We ran GW (G0W0 from r2SCAN) on CaAlSiO$_4$F (C2/c, monoclinic) and found that its theoretical energy gap is 8.85 eV.